DFT results

[HSE06+D3] C₂H₈AtN (C2/m): mean distance from the At site to its 2 nearest neighbours = 2.557 Å
[HSE06] C₄H₇BrAtNS₂ (Cc): mean distance from the At site to its 2 nearest neighbours = 2.736 Å